Simulation summary

| Crystal | Symmetry | Case | Method | Remark | Result |
|---|---|---|---|---|---|
| NaDyO2 | R-3m | - | OFR2 | - | calculated band gap 0.00 eV |
| Zr3TaIn2C2 | #156 | - | SevenNet-l3i5 (machine-learned potential) | - | shear modulus (Hill average) 53.18 GPa; Young's modulus (Hill average) 139.0 GPa; elastic constant C11 191.8 GPa; elastic constant C12 81.81 GPa; elastic constant C13 83.10 GPa; elastic constant C33 198.6 GPa |
| FeCo4Si2 | #166 | - | GGA-PBEsol | - | calculated band gap 0.00 eV |
| Y6O3N2 | #12 | - | GGA-PBEsol | - | lowest optical phonon at the zone centre (negative if imaginary) 146.8 cm⁻¹ |
| AgHBr2 | I4/mcm | - | LDA | - | formation energy -0.43 eV/atom |
| Ti6Mn5Al | #71 | - | SevenNet-0 (machine-learned potential) | - | lowest optical phonon at the zone centre (negative if imaginary) 103.9 cm⁻¹ |
| hexagonal lanthanum oxysulfide | #164 | uniaxial strain ε = -2% along [1-100] | r²SCAN | - | calculated band gap 3.33 eV |
| Ag2HgSnS2Se2 | #8 | - | PET-OMat-S (machine-learned potential) | - | shear modulus (Hill average) 14.52 GPa; Young's modulus (Hill average) 39.38 GPa; highest zone-centre vibration of the computed cell 299.2 cm⁻¹; energy relative to the Fmm2 order -0.562 meV/atom; Poisson's ratio (Hill average) 0.356; longitudinal speed of sound in a polycrystal 3.350 km/s |
| Fe8Al | I4/mmm | - | GGA-PBEsol | - | formation energy -0.07 eV/atom |
| Ti2GaC | #160 | - | HSE | - | elastic constant C13 60.78 GPa; elastic constant C33 307.0 GPa; elastic constant C44 105.9 GPa; Poisson's ratio (Hill average) 0.186; longitudinal speed of sound in a polycrystal 7.621 km/s; transverse speed of sound in a polycrystal 4.732 km/s |
| CdZn4Se3Te2 | #8 | biaxially strained by -0.8% in the (001) plane | HSE | doubtful | hole mass (harmonic mean over directions) 0.475 m_e |
| C16H24Cl2N2O4 | P-1 | -1% biaxial strain in the (001) plane | HSE06+D3 | - | longest distance from O to its first shell of neighbours 1.257 Å; strain normal to the (001) plane 1.171 % |
| IrPtCu2Al2 | #42 | - | PET-OMAD-S (machine-learned potential) | - | lowest optical phonon at the zone centre (negative if imaginary) -131.8 cm⁻¹ |
| MnRu2Al3 | #123 | - | SevenNet-l3i5 (machine-learned potential) | - | bulk modulus 118 GPa |
| LiHfPtGa | F-43m | - | rSCAN | - | onset of strong absorption (10 per μm) 2.246 eV; reflectance at 589 nm 47.67 %; refractive index at 589 nm 5.461; extinction coefficient at 589 nm 0.038; refractive index at 193 nm 1.883; extinction coefficient at 193 nm 2.912 |
| Tl2PdHg2Cl8 | C2/m | - | DD-r2SCANH | - | calculated smallest direct gap 4.003 eV |